r2SCAN+rVV10 gives the band of the Al-O stretch of OH bonded to Al and In (mixed with the symmetric Al-C stretch of CH3 bonded to Al; 2 modes per cell) at the reacting site after the step O-H* + AlMe3 → O-AlMe2* + CH4 on amorphous InGaZnO₄ with 6.9 OH/nm² (1.2 nm² cell) (remark: one small patch, and a learned potential made the glass; the product may have lower forms) a mean bond distance of the stretching bonds of 1.857 Å, a Cartesian harmonic force constant k coupling the two atoms along their bond of 8.8 eV/Å² and an assigned motion's contribution to the vibrational band of 37 %.